First-principles data

According to PBEsol ΔSCF on r2SCAN+rVV10 geometries, a surface Hf atom (bonded to H and 6 O; 0.8 Å below the adsorbate-free surface's top heavy atom) beside reacted SiH4 (split into SiH3 (on O) and H (on Hf)) on clean monoclinic HfO2(-111) surface (adsorbed at an areal density of 0.76/nm²) (remark: its lab check passed, but had no case like this; other products may be lower; less sure for a transition metal in a compound) has a Hf 4f7/2 core-level shift with respect to the substrate line of -0.41 eV. At the r2SCAN ΔSCF on r2SCAN+rVV10 geometries level, a Hf atom (in C6H21HfN3O4Ta; bonded to 3 N and O) of the adsorbed product of the step Ta-O-H* + Hf(NMe2)4 → Ta-O-Hf(NMe2)3* + HNMe2 (earlier: TaCl5 binds at O-H and loses Cl as HCl, then H2O replaces the grafted group's Cl with OH, releasing HCl (four times)) on α-cristobalite SiO2(101) slab with single (Q3) silanols at a coverage of 4.9 nm⁻² (adsorbed at an areal density of 0.61/nm²) (remark: not checked against measurements; the product may have lower forms; less sure for a transition metal in a compound) shows a Hf 4f7/2 binding energy shift relative to Hf bonded to 4 N in gas-phase Hf(NMe2)4 of 0.44 eV, an initial-state part of the Hf 4f7/2 shift (relative to Hf bonded to 4 N in gaseous Hf(NMe2)4) of 0.92 eV and a final-state (screening) part of the Hf 4f7/2 shift (relative to Hf bonded to 4 N in gaseous Hf(NMe2)4) of -0.48 eV. At the HSE06 ΔSCF on r2SCAN+rVV10 geometries level, a Hf atom (in Cl2H2HfN; bonded to N and 2 Cl, and to 4 N of the surface) of the adsorbed product of the step N-HfCl3* + NH3 → N-HfCl2(NH2)* + HCl (earlier: HfCl4 binds at N-H and loses Cl as HCl) on (0001) face of beta-Si3N4 bearing 6.0 NH2 and 6.0 NH species per square nanometre (adsorbed at an areal density of 0.67/nm²) (remark: not checked against measurements; the product may have lower forms; less sure for a transition metal in a compound) shows a Hf 4f7/2 core-level shift with respect to Hf bound to 4 Cl atoms in gaseous HfCl4 of -4.38 eV. At the HSE06 ΔSCF on r2SCAN+rVV10 geometries level, a Hf atom (in HfI3; bonded to 3 I, and to Si of the surface) of the adsorbed product of the step Si-H* + HfI4 → Si-HfI3* + HI on Si(100)-(2×1) with two H atoms per dimer, one at each end (adsorbed at an areal density of 0.85/nm²) (remark: not checked against measurements; the product may have lower forms; less sure, as electrons probably drifted into a level that the hole pulls down; less sure for a transition metal in a compound) shows a Hf 4f7/2 core-level shift with respect to Hf bound to 4 I atoms in gaseous HfI4 of -1.92 eV.